Simulation summary

| crystal | symmetry | case | functional | remark | result |
|---|---|---|---|---|---|
| α-Al2O3 | R-3c | Ge on Al's site next to Mg on Al's site, charge -1, spin 1/2, about C3 symmetry, nucleus: Mg with 6 O at 1.95 to 2.11 Å, part of the defect, 2.72 Å from the atom with the most spin | r²SCAN on HSE06 geometries | this charge is never the stable one | ²⁵Mg quadrupolar coupling constant CQ 5.48 MHz; net spin within the atom's Voronoi cell -0.001 electrons |
| Al3 Os2 | I4/mmm, tetragonal | free-standing (110) nanofilm (thickness 0.22 nm), 1 atomic layer, 300 K, current along [1-10] | RPBE on rescaled r²SCAN geometries | not checked against measurements | ballistic conductance normalised to width 3.34 G₀/nm; area-specific ballistic conductance G_bal/A 1.16 ×10¹⁵ S/m²; (G_bal/A)/(G_bal/A)_bulk 2.09; relative conductivity σ/σ_bulk (constant-τ approximation, same τ for both) 2.30; G↑/(G↑ + G↓) in the ballistic limit (↑ = majority spin) 43 % |
| reaction 1/3 [CuI]3(g) → Cu(s) + 1/2 I2(g) | - | - | CCSD(T) with measured sublimation enthalpies | - | enthalpy of reaction at 298 K 0.59 eV |
| m-HfO2(-111) fluorinated to 18.3 F atoms/nm² | - | one impact of a neutral 50 eV Kr atom, incident along the normal, aimed at a point 0.1 Å from the highest Hf atom, on a line that passes 0.54 Å from F 1.8 Å above the top and 0.10 Å from Hf at the top, slab at 0 K | r²SCAN molecular dynamics | not checked against measurements; one trajectory, not a mean | final translational energy E_f of scattered Kr 4.22 eV; reflected Kr energy as a percentage of its incident energy 8.4 %; kinetic energy of the F ejected from the front 1.37 eV; exit angle of the F ejected from the front (from the normal) 39 degrees; exit angle of the scattered Kr from the surface normal 28 °; scattering angle θ of reflected krypton (from the direction of incidence) 152 ° |
| a-InZnO (In:Zn = 1:5) | - | Zn atom (bonded to 3 O; 3.54 Å from the defect) at an O vacancy with one H 4.0 Å away (charge -1; as H on metal; the missing O was bonded to 4 Zn; the metals nearest to the vacant site are In at 1.9 Å, Zn at 2.0 Å, Zn at 2.0 Å, Zn at 2.0 Å and In at 3.2 Å) | LAK on r²SCAN geometries | such values missed their lab check; a learned potential made the glass; it may ionize in a larger cell; metals trap two of the electrons, and in HSE06 such forms are almost never as stable as charge +1 | QCC C_Q for Zn-67 51.1 MHz |
| table salt (NaCl) | Fm-3m, cubic | mode I cleavage on (210), cut between atomic planes 1.25 Å apart, with Na and Cl outermost on both sides | r²SCAN+rVV10 on r²SCAN geometries | not checked against measurements; may be a few % off, from the grid | peak cohesive stress in unrelaxed cleavage, approximated by the stress at r2SCAN's peak-stress opening 4.74 GPa |
| Al3 Ru2 | I4/mmm, tetragonal | Co replacing Ru | DFT (r2SCAN) | not checked against measurements | Co impurity formation energy, referenced to bulk Co and bulk Ru 0.78 eV |
| SrTiO3(001) (tetragonal, TiO2-terminated), bare before adsorption of 14.9 HCl per nm² | - | removal of one surface atom as SrCl2(g), 1.21 nm² cell | r²SCAN+rVV10 | not checked against measurements; a rebuilt layer, which a real surface needn't reach; an upper bound | ΔE_removal at the most favorable site found, with any ligands drawn from the surface 4.61 eV |
| α-cristobalite SiO2(101) with 4.9 single silanols per nm² | - | reaction O-Hf(C5H5)(NMe2)2* + N2H4 → O-Hf(C5H5)(NMe2)(NHNH2)* + HNMe2 (co-reactant's ligand exchange; following O-H* + HfCp(NMe2)3 → O-Hf(C5H5)(NMe2)2* + HNMe2; the grafted Hf is bonded to one O of the surface), 1.63 nm² cell | r²SCAN+rVV10 | this method missed its lab check on barriers; a lower path may exist | activation barrier from the adsorbed state 1.38 eV; ETS − E(separated reactants) 0.46 eV; ΔE‡_rev (adsorbed products) 1.10 eV |
| the reaction N2H4* → NH2NH* + H* on Ru(0001) precovered with 5.9 O per nm² | - | 1.02 nm² cell | rev-vdW-DF2 | not checked against measurements | ΔEr (each adsorbed species calculated separately) -0.23 eV |
| monoclinic zirconium oxide | - | vanadium replacing Zr, charge -1, spin 1, about C1 symmetry, nucleus: O with 2 Zr at 2.03 to 2.11 Å and 1 V at 2.05 Å, 2.05 Å from the atom with the most spin | r²SCAN on HSE06 geometries | in a test radical the isotropic part was over 25% off the all-electron value | isotropic ¹⁷O hyperfine constant A_iso 0.95 MHz; anisotropic ¹⁷O hyperfine coupling constant b (A∥ = a + 2b) 1.14 MHz |
| monoclinic gallia | - | Cl-Zn pair (Cl_O–Zn_Ga), charge +1, spin 1/2, on the Ga site with 4 O at a mean 1.84 Å and the O site with 3 Ga at a mean 1.91 Å, about C1 symmetry, nucleus: Cl with 1 Zn at 2.31 Å and 2 Ga at 2.35 to 2.37 Å, part of the defect, 3.18 Å from the atom with the most spin | PBEsol on HSE06 geometries | - | ³⁵Cl quadrupole coupling constant 13.9 MHz; net spin within the atom's Voronoi cell 0.005 electrons |
| amorphous multicomponent oxide with In, Ga and Zn cations in a mole ratio of 1:2:1 | - | O atom (bonded to 1 In, 2 Ga and 1 Zn; 3.14 Å from the defect) at interstitial H (charge -1; as a hydroxyl; nearest metals Zn at 2.2 Å, Ga at 2.2 Å, In at 2.7 Å, Zn at 2.8 Å and Ga at 3.1 Å) | HSE06 on r²SCAN geometries | such values missed their lab check; a learned potential made the glass; metals trap two of the electrons, and in HSE06 such forms are almost never as stable as charge +1 | ¹⁷O quadrupolar coupling constant C_Q 2.41 MHz |
| strontium-doped antipolar orthorhombic Pbca HfO2 with 6.25% of cation sites taken by Sr, 3.12% of O sites vacant for charge compensation and dopants filling consecutive adjacent cation planes normal to the polar-phase c axis | - | stress-free, Hf30Sr2O62 cell | DFT (LDA) | not checked against measurements | smallest of the three pseudocubic lattice parameters 4.970 Å; bpc (apc ≤ bpc ≤ cpc) 5.050 Å; longest cell edge in the pseudocubic setting 5.191 Å |
| adsorbate-free Ge(100) with buckled Ge-Ge dimers in a p(2×2) arrangement | - | surface Ge atom (bonded to 3 Ge, and to N of the adsorbate; 0.4 Å below the adsorbate-free surface's top heavy atom) beside intact adsorbed SiMe3(NHSiMe3), coverage 0.78 per nm² | r²SCAN+rVV10 | - | minimum bond distance r_min(Ge–Ge) 2.51 Å; largest bond length d(Ge–Ge) 2.59 Å; Ge–N bond length to the adsorbate 2.22 Å |
| HZO (HfZrO4) | P-1, triclinic | Rh replacing Zr, an ordered alloy | r²SCAN with HSE06 band edges | a charge may not be stable; the carriers may be the host's own; a further charge may be stable | lowest stable charge state -5 e |
| amorphous InGaZnO4 cooled from the melt at 3 K/ps | - | O atom (bonded to 2 In, 1 Ga and 1 Zn; to 2 In and 1 Ga without the defect; 3.23 Å from the defect) at an O vacancy (charge +2; the missing O was bonded to 2 In and 1 Ga; nearest metals In at 2.0 Å, Ga at 2.1 Å, Ga at 2.5 Å, In at 2.7 Å and Ga at 3.3 Å) | DFT (r2SCAN) | not checked against measurements; a learned potential made the glass; without the cell's charged background, about 0.2 eV higher per unit of positive charge; with the core hole its sign may differ | initial-state O 1s core-level shift (CLS) from the mean O binding energy in the defect-free film -0.06 eV; initial-state O 1s core-level binding energy shift relative to the same atom in the defect-free structure 0.16 eV |
| single Ni interstitial in a-C:H with 36% H content | - | charge 0, mean over cells' lowest sites | PBEsol on r²SCAN geometries | not checked against measurements; the glass is a bond-switching model | dissolution energy relative to bulk Ni 0.83 eV; solution energy relative to a free Ni atom -4.63 eV |
| O-covered Ir(111) (0.25 ML, fcc sites, 2×2) | - | C atom (bonded to 3 H and C; one of 2 alike) of intact adsorbed SiH3(NEt2), coverage 0.98 per nm² | r²SCAN ΔSCF on r²SCAN+rVV10 geometries | its lab check passed, but had no case like this; at best metastable, as a reacted form is lower | binding energy of the C 1s photoemission line (zero at the Fermi level, calibrated using one measured line) 284.12 eV |
| wurtzite GaN | P63mc | In on Ga's site next to Mn on Ga's site, charge +1, spin 3/2, about C1 symmetry, nucleus: In with 4 N at 2.09 to 2.16 Å, part of the defect, 3.21 Å from the atom with the most spin | PBEsol on HSE06 geometries | the isotropic part lacks core polarization | ¹¹⁵In isotropic hyperfine constant 36.4 MHz; anisotropic ¹¹⁵In hyperfine interaction constant b (A∥ = a + 2b) 2.12 MHz |
| bixbyite In2O3 | Ia-3 | N on O's site next to Ti on In's site, charge +3, spin 1/2, on the In site with 6 O at a mean 2.19 Å, about C1 symmetry, nucleus: N with 1 O at 1.34 Å, 1 Ti at 1.97 Å and 1 In at 2.52 Å, part of the defect and with the most spin | hybrid DFT (HSE06) | - | a_iso(¹⁴N) 22.1 MHz; nitrogen-14 anisotropic hyperfine parameter (A∥ − a)/2 32.4 MHz; ¹⁴N quadrupole coupling constant e²qQ/h -5.43 MHz; asymmetry parameter η 0.56; net spin within the atom's Voronoi cell 0.650 electrons; PAW-sphere s spin population of the atom 0.016 electrons |
| nickel disilicide (NiSi2) | Fm-3m, cubic | Cd interstitial migration | DFT (r2SCAN) | - | QB(Cd, TS) from Bader charge analysis 0.33 e; Cd magnetic moment at the saddle point 0 μ_B; relaxation volume at the saddle point 28.1 Å³; minimum Cd-Si distance at the transition state 2.46 Å; minimum Cd-Ni distance at the transition state 2.55 Å |
| clean Si(111)-2×2 with adatoms | - | band of the Si-H stretch of SiH bonded to three Si (one mode per cell) at the reacting site after the step AsH3(g) → AsH2* + H* (at an adatom and the nearest rest atom (bare Si and bare Si)), 1.5 nm² cell | rev-vdW-DF2 | not checked against measurements; the product may have lower forms | surface-normal component of the infrared intensity per cell 3.6 km/mol |
| amorphous multicomponent oxide with In, Ga and Zn cations in a mole ratio of 1:3:6 | - | Zn atom (neighbours O at 1.97, 1.98, 2.07, 2.23 and 2.29 Å; nearest metal Zn at 2.88 Å; 2.5 Å from the defect) at interstitial H (charge +1; as a hydroxyl; nearest metals Zn at 2.3 Å, Zn at 2.4 Å, Zn at 2.5 Å, Ga at 2.8 Å and Zn at 2.8 Å) | LAK ΔSCF on r²SCAN geometries | not checked against measurements; a learned potential made the glass; without the cell's charged background, about 0.2 eV higher per unit of positive charge | Zn 2p core-level shift (CLS) from the mean Zn binding energy in the pristine film 0.48 eV |